Computed values

At the ωB97M-V//r2SCAN+rVV10 level, the reaction N-H* + SiMe2(NMe2)2 → N-SiMe(NMe2)2* + CH4 (first ligand exchange) on β-Si3N4(0001) with 6.0 NH2 and 6.0 NH per nm² (1.50 nm² cell) (remark: not checked against measurements) shows an E$_{ads}$ of the unreacted molecule (negative = bound) of -0.64 eV, an E(separated products) − E(separated reactants) of -1.17 eV, a product-complex energy relative to the separated reactants (products adsorbed, not yet desorbed) of -1.40 eV and an energy cost of desorbing the gaseous product from the surface of 0.22 eV.